AgScSSe in R-3m, rhombohedral by GGA-PBEsol (remark: without LO-TO splitting) -> highest zone-center phonon frequency 306 cm⁻¹
Ca2AlSbO6 in C2/m by Hartree-Fock+SOC (remark: without LO-TO splitting) -> highest zone-center phonon frequency 904 cm⁻¹
HfTi2Au in P4/mmm, on the lattice of HfZr2Au by HSE (remark: without LO-TO splitting) -> highest zone-center phonon frequency 190 cm⁻¹
ZnN$_{2}$F$_{2}$ in C2/m, monoclinic by vdW-DF2 (remark: without LO-TO splitting) -> highest zone-center phonon frequency 2418 cm⁻¹
YAgS2 in C2 by GGA-PBEsol (remark: without LO-TO splitting) -> highest zone-center phonon frequency 286 cm⁻¹
GaHg$_{2}$CuSe$_{4}$ in I-4, tetragonal, strained +0.75% in shear between [110] and [001] by r²SCAN (remark: without LO-TO splitting) -> highest zone-center phonon frequency 239 cm⁻¹
TaNbP2O10 in Amm2 by HISS (remark: without LO-TO splitting) -> highest zone-center phonon frequency 1153 cm⁻¹
InLuYF$_{7}$ in Amm2, orthorhombic by r²SCAN (remark: without LO-TO splitting) -> highest zone-center phonon frequency 518 cm⁻¹